Calculated properties

With HSE06 on r2SCAN geometries, we obtain for a Zn atom (bonded to 4 O; 3.90 Å from the defect) at interstitial H (charge +1; as a hydroxyl; nearest metals In at 2.6 Å, In at 2.7 Å, Zn at 3.0 Å, Zn at 3.6 Å and Zn at 3.8 Å) in InGaZnO4 (amorphous, low density, 4.75 g/cm³) (remark: such values missed their lab check; a learned potential made the glass) a ⁶⁷Zn quadrupolar coupling constant C_Q of 24.3 MHz.